First-principles data

trigonal TaNbSiC$_{3}$ (P3m1, trigonal) by RPA@PBEsol (remark: doubtful: it includes the strain energy of another functional's geometry) → E$_{form}$ 0.07 eV atom⁻¹
monoclinic NbZn (P2$_{1}$/m, monoclinic) by r²SCAN-L (remark: doubtful: it includes the strain energy of another functional's geometry) → E$_{form}$ -0.05 eV atom⁻¹
AgAuZnGeTe4 (I-4) by PET-MAD-S 1.6 (machine-learned potential) → E$_{form}$ -0.19 eV atom⁻¹
monoclinic NaLiHg$_{2}$I$_{6}$ (Cm, monoclinic) by r²SCAN+SOC → E$_{form}$ -0.91 eV atom⁻¹
trigonal Al$_{3}$B$_{3}$P$_{4}$As$_{2}$ (P3m1, trigonal) by SCAN (remark: doubtful: it includes the strain energy of another functional's geometry) → E$_{form}$ -0.25 eV atom⁻¹
CdC2N2Se2 (C2/c) by r²SCAN → E$_{form}$ 0.17 eV atom⁻¹
orthorhombic YRuIr (Imma, orthorhombic) by HSE06 → E$_{form}$ -0.62 eV atom⁻¹
trigonal ordered Mg$_{4.5}$Cd$_{0.5}$In (P$\bar{3}$m1, trigonal) by r²SCAN → E$_{form}$ -0.09 eV atom⁻¹
monoclinic Ti$_{4}$NbWAl$_{6}$ (C2/m, monoclinic) by optB86b-vdW (remark: doubtful: it includes the strain energy of another functional's geometry) → E$_{form}$ -0.34 eV atom⁻¹
BaPd2Cu3 (P6/mmm) by PBEsol → E$_{form}$ -0.21 eV atom⁻¹
rhombohedral Pb$_{3}$GeSi$_{6}$ (R3m, rhombohedral) by SCAN+rVV10 (remark: doubtful: it includes the strain energy of another functional's geometry) → E$_{form}$ 0.33 eV atom⁻¹
triclinic RbCdYBr$_{3}$Cl$_{3}$ (P1, triclinic) by HSE06 → E$_{form}$ -1.91 eV atom⁻¹
orthorhombic Sr$_{2}$MgSbAs (Cmc2$_{1}$, orthorhombic) by PET-OMat-S (machine-learned potential) → E$_{form}$ -0.99 eV atom⁻¹
Cd4ZnSTe4 (R3m) by BLYP+D3(BJ) (remark: doubtful: it includes the strain energy of another functional's geometry) → E$_{form}$ -0.36 eV atom⁻¹
tetragonal Sr$_{4}$GeTe$_{5}$ (I4/mmm, tetragonal) by r²SCAN+SOC → E$_{form}$ -1.56 eV atom⁻¹
V2W3N5 (P-6m2) by optB88-vdW (remark: doubtful: it includes the strain energy of another functional's geometry) → E$_{form}$ -0.76 eV atom⁻¹
Ir3Ga2Al (P4/mmm) by PET-OMat-S (machine-learned potential) → E$_{form}$ -0.57 eV atom⁻¹
tetragonal Ti$_{3}$Mo$_{2}$Pt (P4/mmm, tetragonal) by optPBE-vdW → E$_{form}$ -0.43 eV atom⁻¹
orthorhombic Ru$_{2}$CuAl (Pmmm, orthorhombic) by PBEsol → E$_{form}$ -0.04 eV atom⁻¹
rhombohedral Mg$_{3}$Ga$_{2}$O$_{6}$ (R3m, rhombohedral) by r²SCAN+D3(BJ)-ATM (remark: doubtful: it includes the strain energy of another functional's geometry) → E$_{form}$ -2.51 eV atom⁻¹
rhombohedral NaLi$_{2}$As (R3m, rhombohedral) by r²SCAN → E$_{form}$ -0.69 eV atom⁻¹
hexagonal HfPdZn$_{4}$ (P6/mmm, hexagonal) by MACE-MPA-0 (machine-learned potential) → E$_{form}$ -0.31 eV atom⁻¹
TiTaW4 (Cmmm) by PBEsol → E$_{form}$ -0.10 eV atom⁻¹
rhombohedral BaCaPBr (R3m, rhombohedral) by PBEsol → E$_{form}$ -1.62 eV atom⁻¹